Simulation summary

Formula & Symmetry & Functional & Maximum ρλ over the transport axes [×10⁻¹⁶ Ω m²] \\
\hline
Sc2Ti2Sn2N & I4/mmm & r²SCAN & 24.5 \\
tetragonal Au1 Ge2 La1 Mg1 & I-4m2 & r²SCAN & 27.0 \\
rhombohedral Ta1 Te8 Ti3 & R-3m & r2SCAN+rVV10 & 207 \\
tetragonal Ga4 Ni1 Pd3 Sr2 & P-4m2 & r²SCAN & 27.1 \\
Sr2SnBi2 & P4/mbm & r2SCAN+rVV10 & 26.2 \\
tetragonal Au1 Ge4 Sr2 Zn3 & P-4m2 & r²SCAN & 28.0 \\
orthorhombic Ir3 Sb4 Sr2 & Fmmm & r²SCAN & 48.2 \\
orthorhombic Ba3 Na2 Pd1 & Cmmm & r²SCAN & 46.2 \\